Computed values

Bi2FeMnCa (I-4m2) / DFT (PBEsol) / calculated density: 8.508 g/cc / mean nearest-neighbor separation: 2.799 angstrom / length of lattice vector a: 3.686 angstrom / lattice parameter c: 16.34 angstrom / average distance from the Bi site to its 4 nearest neighbors: 2.724 angstrom
NaNbS3 (R3c) / DFT (PBE) / electron band mass: 0.52 m_0
MgY2NiAg (Cmmm), +4.5% biaxial strain in the (100) plane, other dimensions held / BLYP (remark: doubtful) / average DOS within approximately ±0.2 eV of the Fermi level: 0.835 states/eV per atom
HfWC (P3m1) / revPBE / average DOS within approximately ±0.2 eV of the Fermi level: 0.324 states/eV per atom / mean magnitude of the group velocity on the Fermi surface: 2.278 10⁵ m/s